transition state of the gas-phase insertion TaH3Cp2 + SiCl2 → TaH2(SiHCl2)Cp2, along the singlet reaction coordinate
functional: ωB97X-D3(BJ)
Ta-H distance (breaking bond): 1.85 Å
MBO of the breaking Ta–H bond: 0.44
r(Ta–Si) for the bond being formed: 2.87 Å
BO_Mayer(Ta–Si) of the forming bond: 0.59
r(Si–H) for the bond being formed: 1.65 Å
BO_Mayer(Si–H) of the forming bond: 0.48